DFT results

crystal, system, functional, remark, quadrupolar coupling constant χ of oxygen-17 [MHz]
monoclinic hafnium(IV) oxide, "O interstitial paired with an O interstitial (Oᵢ–Oᵢ), charge +1, spin 1/2, about C1 symmetry, nucleus: O with 1 O at 1.37 Å and 3 Hf at 2.21 to 2.82 Å, part of the defect and with the most spin", DD-PBE0 on HSE06 geometries, "the sign means little, as η is near 1", 14.1